Calculated properties

ωB97M-V//r2SCAN+rVV10 predicts that the reaction Si-H* + SiH4 → Si-SiH3* + H2 on Si(110), with one H on each top Si atom (1.25 nm² cell) (remark: r2SCAN+rVV10 missed its lab check on barriers; a lower path may exist) has a surface reaction barrier starting from the adsorbed state of 2.94 eV and a TS energy relative to separated reactants of 2.75 eV.

rev-vdW-DF2//r2SCAN+rVV10 gives the reaction Ru(cymene)(chd·H)* + H2 → RuH(cymene)* + chd·H2 on methylated amorphous SiO2 (a model of SiOCH), with 2.8 Si-CH3 and 1.4 OH per nm², carrying the product of O-H* + Ru(cymene)(chd) → O-Ru(cymene)(chd·H)* (A = 1.45 nm² per cell) (remark: not checked against measurements; a higher saddle may lie on the way; a lower path may exist; one patch of a glass that a learned potential made; the slab may have a lower form) a surface reaction barrier starting from the adsorbed state of 0.72 eV and a TS energy relative to separated reactants of 0.64 eV.